DFT results

amorphous In-Ga mixed oxide with a molar In-to-Ga ratio of 1:2, Ga atom (bonded to 5 O; 3.69 Å from the defect) at an O vacancy (charge 0; the missing O was bonded to 2 In and 1 Ga; nearest metals Ga at 1.6 Å, In at 1.7 Å, In at 2.7 Å, In at 2.9 Å and Ga at 3.4 Å) by LAK on r2SCAN geometries (remark: such values missed their lab check; a learned potential made the glass; the sign means little, as η is near 1) => ⁷¹Ga quadrupole coupling constant (C_Q) 23.3 MHz
Ga2O3 (amorphous), Ga atom (with a share of the trapped electrons; neighbours O at 1.90, 1.93 and 1.96 Å; nearest metal Ga at 2.43 Å; 1.86 Å from the defect) at an O vacancy holding one H (charge -1; as H on metal; the missing O was bonded to 3 Ga; nearest metals Ga at 1.9 Å, Ga at 1.9 Å, Ga at 2.0 Å, Ga at 2.6 Å and Ga at 3.2 Å) by r2SCAN (remark: such values missed their lab check; a learned potential made the glass; metals trap two of the electrons) => ⁷¹Ga quadrupole coupling constant (C_Q) -32.7 MHz, electric-field-gradient (EFG) asymmetry η 0.37
low-density amorphous InGaZnO4 (5.53 g/cm³), Ga atom (bonded to 5 O; 3.94 Å from the defect) at an O vacancy with one H 2.2 Å away (charge -1; as H on metal; the missing O was bonded to 2 In and 1 Ga; the metals nearest to the vacant site are In at 1.4 Å, In at 1.9 Å, Ga at 2.9 Å, Zn at 3.0 Å and Ga at 3.1 Å) by HSE06 on r2SCAN geometries (remark: such values missed their lab check; a learned potential made the glass; it may ionize in a larger cell; metals trap two of the electrons, and in HSE06 such forms are almost never as stable as charge +1; the sign means little, as η is near 1) => ⁷¹Ga quadrupole coupling constant (C_Q) -21.8 MHz
amorphous Ga-Zn mixed oxide with a molar Ga-to-Zn ratio of 5:1, Ga atom (bonded to 5 O at 1.87 to 1.97 Å), no defects, quench #3 by LAK on r2SCAN geometries (remark: such values missed their lab check; a learned potential made the glass; the sign means little, as η is near 1) => ⁷¹Ga quadrupole coupling constant (C_Q) 8.5 MHz